DFT results

Crystal, Symmetry, Method, Remark, Neel temperature [K], Mean-field critical temperature [K], Spin wave (SW) bandwidth W_SW [meV], Maximum spin wave speed c_max [km s⁻¹]
LiCoAs, P4/nmm, r2SCAN meta-GGA, "The state that began with all its spins parallel has moments of quite other sizes, and lies 9.1 meV per spin above this order in r2SCAN, which is far less than in the model. So its spins don't follow the model, and none of these values can be relied on", 96, 149, 154, 77